Within r²SCAN, the N dopant at the O site of amorphous In-Zn-O with cation ratio In:Zn = 5:1 (charge 0, with N bonded to Zn at 1.93 Å, In at 2.16 Å, In at 2.30 Å, Zn at 2.32 Å) (remark: a learned potential made the glass) is found to have a Bader charge of that N of -1.12 e.
Within r²SCAN, N_O in a-InGaZnO4 (cooling rate 3 K/ps) (Q = 0, N coordination: 1 × Ga at 1.88 Å, 2 × In at 2.08, 2.13 Å) (remark: a learned potential made the glass) is found to have a Bader charge of that N of -1.12 e.
substitutional N at the O site in a-InGaZnO with In:Ga:Zn = 1:1:4 (defect with q = 0, N coordination: 2 × Ga (1.86, 1.88 Å) + 1 × Zn (1.94 Å)) was studied in r²SCAN (remark: a learned potential made the glass), where its Bader charge of that N equals -1.24 e.
N on O's site in amorphous In-Ga-Zn oxide (In:Ga:Zn = 2:2:1) (charge 0, with N bonded to Ga at 1.86 Å, Ga at 1.98 Å, In at 2.20 Å) was studied in r²SCAN (remark: a learned potential made the glass), where its Bader charge of that N equals -1.14 e.
the N dopant at the O site of amorphous In-Ga-O with cation ratio In:Ga = 1:5 (0 charge state, N coordinated to three Ga atoms at 1.90, 1.97 and 1.98 Å) was studied in r²SCAN (remark: a learned potential made the glass), where its Bader charge of that N equals -1.17 e.
Within r²SCAN, substitutional N at the O site in a-InGaZnO with In:Ga:Zn = 1:1:2 (defect with q = 0, N coordination: 2 × Ga (1.89, 1.94 Å) + 1 × Zn (1.97 Å)) (remark: a learned potential made the glass) is found to have a Bader charge of that N of -1.16 e.
Within r²SCAN, substitutional N at the O site in a-InGaZnO with In:Ga:Zn = 10:1:1 (charge 0, with N bonded to In at 2.13 Å, In at 2.15 Å, In at 2.29 Å, In at 2.65 Å) (remark: a learned potential made the glass) is found to have a Bader charge of that N of -1.10 e.
Within r²SCAN, N on O's site in amorphous Ga-Zn oxide (Ga:Zn = 1:1) (charge 0, with N bonded to Ga at 1.94 Å, Zn at 1.95 Å, Zn at 1.99 Å, Zn at 2.08 Å) (remark: a learned potential made the glass) is found to have a Bader charge of that N of -1.23 e.